Calculated properties

compound & symmetry & case & method & electronic density of states near the Fermi level (within about 0.4 eV) [states/eV per atom] \\
\hline
Mg$_3$Y$_3$Ag$_2$Zn & P31m & $\mathrm{Zn_{Ag}}^{0}$, 27-atom cell & DFT (r2SCAN) & 0.714 \\